Simulation summary

1. Ba2 Zn1 (101) surface (I4/mcm), 13.7 Å thick film: r2SCAN average distance from each atom to its closest neighbor 3.443 Å, film thickness measured between the outermost atomic centers 11.98 Å, separation of the closest pair of atoms 3.374 Å
2. Hf4 N5 Ti1 (100) surface (I4/m), 7.0 Å thick film: r2SCAN average distance from each atom to its closest neighbor 2.115 Å, film thickness measured between the outermost atomic centers 6.365 Å, separation of the closest pair of atoms 2.066 Å
3. Co1 Ni4 Rh4 (100) surface (I4/mmm), 7.6 Å thick film: PBEsol average distance from each atom to its closest neighbor 2.446 Å, film thickness measured between the outermost atomic centers 6.400 Å, separation of the closest pair of atoms 2.375 Å
4. Cu3 Ge1 (0001) surface (P63/mmc), 12.5 Å thick film: r2SCAN average distance from each atom to its closest neighbor 2.558 Å, film thickness measured between the outermost atomic centers 10.67 Å, separation of the closest pair of atoms 2.536 Å
5. MgLaSn (I4/mmm), (100) surface, 9.1 Å film: r2SCAN average distance from each atom to its closest neighbor 3.128 Å, film thickness measured between the outermost atomic centers 6.969 Å, separation of the closest pair of atoms 3.041 Å
6. Ag5 Au6 Ge1 (001) surface (Immm), 12.2 Å thick film: r2SCAN average distance from each atom to its closest neighbor 2.834 Å, film thickness measured between the outermost atomic centers 10.51 Å, separation of the closest pair of atoms 2.703 Å
7. SrAg2Te2 (P-3m1), (11-20) surface, 6.9 Å film: HSE06 average distance from each atom to its closest neighbor 2.885 Å, film thickness measured between the outermost atomic centers 4.997 Å, separation of the closest pair of atoms 2.765 Å
8. Ca2 Ga6 Y1, (10-10) surface slab, ~13 Å thick ({11-20} of the parent hexagonal lattice), outermost Ca replaced by Cd: PBEsol average distance from each atom to its closest neighbor 2.732 Å, thickness t measured between outermost atomic centres 11.39 Å, distance from a substituted site to the nearest host atom in the film 3.044 Å
9. Hf2 Mg1 Ni2 (100) surface (P4/mbm), 3.6 Å thick film: r2SCAN average distance from each atom to its closest neighbor 2.498 Å, film thickness measured between the outermost atomic centers 2.307 Å, separation of the closest pair of atoms 2.467 Å
10. Au2 Mg2 Y1 (100) surface (I4/mmm), 6.1 Å thick film: r2SCAN average distance from each atom to its closest neighbor 2.758 Å, film thickness measured between the outermost atomic centers 4.493 Å, separation of the closest pair of atoms 2.632 Å
11. Ge1 Pt1 Ru3 Si3, (110) surface slab, thickness ≈ 11 Å, V substituted for the outermost Si: PBEsol average distance from each atom to its closest neighbor 2.451 Å, thickness t measured between outermost atomic centres 9.171 Å, distance from a substituted site to the nearest host atom in the film 2.496 Å
12. Na1 S2 Zr1 (11-20) surface (R-3m), 7.2 Å thick film: r2SCAN average distance from each atom to its closest neighbor 2.570 Å, film thickness measured between the outermost atomic centers 5.824 Å, separation of the closest pair of atoms 2.459 Å
13. GaAl2B2As5 (R3m), (11-20) surface, 7.5 Å film: r2SCAN average distance from each atom to its closest neighbor 2.229 Å, film thickness measured between the outermost atomic centers 6.699 Å, separation of the closest pair of atoms 2.014 Å
14. InSbSe3 (Pnma), (100) surface, 10.1 Å film: PBEsol average distance from each atom to its closest neighbor 2.657 Å, film thickness measured between the outermost atomic centers 11.77 Å, separation of the closest pair of atoms 2.565 Å
15. As2 K1 O1 Rb1 Sc2 (100) surface (I4mm), 8.7 Å thick film: r2SCAN average distance from each atom to its closest neighbor 2.605 Å, film thickness measured between the outermost atomic centers 7.633 Å, separation of the closest pair of atoms 2.118 Å
16. Fe1 Mn1 Ni1 Pd1 (11-20) surface (P3m1), 7.7 Å thick film: PBEsol (remark: doubtful) average distance from each atom to its closest neighbor 2.399 Å, film thickness measured between the outermost atomic centers 6.922 Å, separation of the closest pair of atoms 2.334 Å
17. Ba1 Co1 O8 Te2 (100) surface (C2/m), 8.4 Å thick film: r2SCAN average distance from each atom to its closest neighbor 1.866 Å, film thickness measured between the outermost atomic centers 7.507 Å, separation of the closest pair of atoms 1.598 Å
18. Al2 Ga1 P3 (10-10) surface (P31m), 17.3 Å thick film: HSE06 average distance from each atom to its closest neighbor 2.345 Å, film thickness measured between the outermost atomic centers 15.76 Å, separation of the closest pair of atoms 2.295 Å
19. Al3 Fe1 (001) surface (P42/mnm), 6.3 Å thick film: r2SCAN average distance from each atom to its closest neighbor 2.316 Å, film thickness measured between the outermost atomic centers 5.675 Å, separation of the closest pair of atoms 2.297 Å
20. B2 CaHg (110) surface, 10.5 Å thick film: r2SCAN average distance from each atom to its closest neighbor 3.207 Å, film thickness measured between the outermost atomic centers 8.045 Å, separation of the closest pair of atoms 3.191 Å
21. Ni8 Ta5 (10-11) surface (R-3m), 4.1 Å thick film: r2SCAN average distance from each atom to its closest neighbor 2.410 Å, film thickness measured between the outermost atomic centers 3.461 Å, separation of the closest pair of atoms 2.334 Å
22. C3 N2 Ti6 (110) surface (C2/m), 4.3 Å thick film: r2SCAN average distance from each atom to its closest neighbor 1.995 Å, film thickness measured between the outermost atomic centers 3.306 Å, separation of the closest pair of atoms 1.954 Å
23. Au3 Si2 Sr1 (100) surface (C2/m), 7.3 Å thick film: r2SCAN average distance from each atom to its closest neighbor 2.613 Å, film thickness measured between the outermost atomic centers 4.822 Å, separation of the closest pair of atoms 2.363 Å
24. In1 La1 Pd1 Pt1 (11-20) surface (P-6m2), 11.5 Å thick film: r2SCAN average distance from each atom to its closest neighbor 2.809 Å, film thickness measured between the outermost atomic centers 9.339 Å, separation of the closest pair of atoms 2.691 Å